When Sn substituting for Al (Sn_Al) (next to 8 Al, 1 Ti and 3 W) in TiWAl₆ (C2/m) (1 out of 18) is calculated with BLYP (remark: doubtful: it includes the strain energy of another functional's geometry), the substitution energy E_sub is 1.89 eV. When S substituting for Te (S_Te) (site 4 of 5) in CdHg₄Te₅ (Cm) (1 out of 15) is calculated with PET-OMAD-S (machine-learned potential), the substitution energy E_sub is 0.02 eV. We ran PET-OMat-S (machine-learned potential) on Ir substituting for Ni (Ir_Ni) in half-Heusler ScNiSb (F4̄3m) (1 out of 8) and found that its substitution energy E_sub is 0.10 eV. We ran PET-MAD-S 1.6 (machine-learned potential) on Sr substituting for K (Sr_K) in KAu₅ (P6/mmm) (1 out of 6) and found that its substitution energy E_sub is -1.54 eV. We ran PBE+D3 on O substituting for N (O_N) (site 4 of 4) in In₃GaN₄ (P3m1) (1 out of 16) (remark: doubtful: it includes the strain energy of another functional's geometry) and found that its substitution energy E_sub is -2.07 eV. We ran PBEsol on Bi substituting for Ti (Bi_Ti) in TiHfCN (I4̄m2) (1 out of 8) and found that its substitution energy E_sub is 7.47 eV. We ran SCAN on Cd substituting for In (site 1 of 2) in In2AlGaS6 (R3) (1 in 6) (remark: doubtful: it includes the strain energy of another functional's geometry) and found that its substitution energy E_sub is 1.48 eV. We ran PBE+D3(BJ) on Hg substituting for Al (Hg_Al) in InAlN₂ (I4̄2d) (1 out of 10) (remark: doubtful: it includes the strain energy of another functional's geometry) and found that its substitution energy E_sub is 6.04 eV. We ran PBEsol on Li substituting for Zn (Li_Zn) in Mg₃Zn₂CdO₆ (P31m) (1 out of 6) and found that its substitution energy E_sub is 0.92 eV. When N substituting for O (N_O) (site 6 of 8) in SiO₂ (P1) (1 out of 16) is calculated with SevenNet-l3i5 (machine-learned potential), the substitution energy E_sub is 5.37 eV. When Cd substituting for Mg (Cd_Mg) in MgRuSn₄ (I4/mcm) (1 out of 4) is calculated with PET-MAD-S 1.6 (machine-learned potential), the substitution energy E_sub is 0.89 eV. We ran PBE+D3(BJ) on P substituting for Se (P_Se) (next to 3 Mo) in TaMoS₂Se₂ (R3m) (1 out of 8) and found that its substitution energy E_sub is 1.22 eV. When Ga substituting for Al (Ga_Al) (site 2 of 5) in WCrAl₁₀ (P312) (1 out of 30) is calculated with PBE, the substitution energy E_sub is 0.41 eV. We ran PET-OMAD-S (machine-learned potential) on Zr substituting for Nb (Zr_Nb) in δ′-NbN (1 out of 18) and found that its substitution energy E_sub is -1.23 eV. We ran SevenNet-0 (machine-learned potential) on C substituting for N (C_N) (next to 4 In and 2 Sc) in Sc₂InN₃ (I4/mmm) (1 out of 15) and found that its substitution energy E_sub is 2.29 eV. When Sb substituting for Ge (site 2 of 2) in GeSi2N4 (Pm) (1 in 4) is calculated with PBE (remark: doubtful: it includes the strain energy of another functional's geometry), the substitution energy E_sub is 4.95 eV. We ran rev-vdW-DF2 on Sb substituting for Sn (Sb_Sn) in SnMoSe₄ (P6̄m2) (1 out of 4) and found that its substitution energy E_sub is 0.24 eV. We ran PBE on In substituting for Si (site 2 of 2) in HfZrSi2O8 (I-4m2) (1 in 8) and found that its substitution energy E_sub is 7.93 eV. We ran PBE on C substituting for N (C_N) in CaN₂ (I4/mmm) (1 out of 16) and found that its substitution energy E_sub is 0.00 eV. We ran PBEsol on Zn substituting for Al (Zn_Al) (site 2 of 2) in Li₉Al₄ (P1̄) (1 out of 8) (remark: doubtful: it includes the strain energy of another functional's geometry) and found that its substitution energy E_sub is 0.27 eV. When a Sn substitutional (Sn_Al) in Al (1 out of 27) is calculated with r²SCAN+SOC (remark: doubtful), the substitution energy E_sub is 1.26 eV. When Al substituting for Hf (Al_Hf) (4-fold site) in Hf₃N₄ (I4₁/amd) (1 out of 12) is calculated with PBEsol, the substitution energy E_sub is 3.17 eV. We ran rev-vdW-DF2 on Bi substituting for Sn (Bi_Sn) (site 3 of 4) in Sn₄S₃Se₅ (P1) (1 out of 8) and found that its substitution energy E_sub is 0.93 eV. We ran LDA on O substituting for N (O_N) (next to 3 Ta and 3 V) in TaNbVN₃ (P3m1) (1 out of 12) and found that its substitution energy E_sub is -1.16 eV.